First-principles data

r²SCAN predicts that monoclinic BiSnSbTe4 (C2/m, No. 12) has an electron effective mass of 0.16 m0.